DFT results

rhombohedral AlSeSi (space group R$\bar{3}$m) | AFQMC on cohesion (against r2SCAN) | AFQMC correction to the cohesive energy 0.09 eV atom⁻¹
orthorhombic Ag$_3$Au$_5$ (space group Cmmm) | r2SCAN | formation energy -0.07 eV atom⁻¹
Sb8S3 (space group R-3m) | vdW-DF3-opt2 | magnetic moment 0.00 Bohr magnetons per atom
A15 PdV$_3$ (space group Pm$\bar{3}$n) | PBEsol | K$_0$ 216 GPa
chalcopyrite lithium indium diselenide | G0W0@HSE06 with spin-orbit coupling | E$_{inv}$ (G0W0, negative for inverted bands) 3.20 eV | energy margin of the class assignment at the G0W0 level 3.20 eV
beta-manganese monoboride | r2SCAN | magnetic moment 1.04 Bohr magnetons per atom [lab value: saturation moment per atom = 0.96 μB (0 K)]
Bi2CuO4 (space group P4/ncc) | r2SCAN | D$_{calc}$ 8.58 g/cm³ | formation energy with respect to competing phases -25 meV per atom | cohesive energy (E$_{coh}$) 3.99 eV atom⁻¹ [lab value: density = 8.56 g/cm³]
Ru4ZnSi3 (space group P4/mmm) | r2SCAN | magnetic moment 0.00 Bohr magnetons per atom